Calculated properties

compound	space group	method	remark	result	expt.
CdS	R3m	r2SCAN meta-GGA	-	static dielectric constant 9	CdS (P63mc): static permittivity = 9.02 (300 K, for shear acoustic mode)
TiAg2Al	Fm-3m	PET-OMAD-S (machine-learned potential)	without LO-TO splitting	highest zone-center phonon 231 cm⁻¹	-
VTi2C2Si	P-6m2	DFT-LDA	-	density of states within about 0.4 eV of the Fermi level 0.411 states/eV per atom	-
Ca2MgSe3	P-3m1	WC	-	volume 24 Å³ per atom	-